Computed values

Crystal; Space group; Functional; Remark; Highest zone-center phonon [cm-1]
cubic lithium niobium ruthenium germanide (LiNbRuGe); No. 216; PET-OMat-S+D3(BJ) (machine-learned potential); without LO-TO splitting; 441
cubic Sc-Cu compound ScCu5; No. 216; r²SCAN; without LO-TO splitting; 351
ZrSiC2; R3m; r²SCAN+rVV10; without LO-TO splitting; 865
tetragonal K2GeBr4; No. 139; r²SCAN; without LO-TO splitting; 135